First-principles data

BaPuCl4 (space group C2/c) was studied in r2SCAN+rVV10, where its shortest Pu–Cl distance equals 2.93 Å and its shortest Ba–Cl distance equals 3.13 Å.